Formula, Method, Permanent dipole moment [D], HOMO level [eV], Calculated E_gap (HOMO-LUMO) [eV], Zero-point correction [kJ mol⁻¹], Standard entropy S° at 298 K [J/(mol K)], Harmonic frequency of the strongest IR band [cm^-1]
gaseous [CdBr2]2, PBE0-D3(BJ), 0.01, -8.18, 5.59, 8.7, 473, 266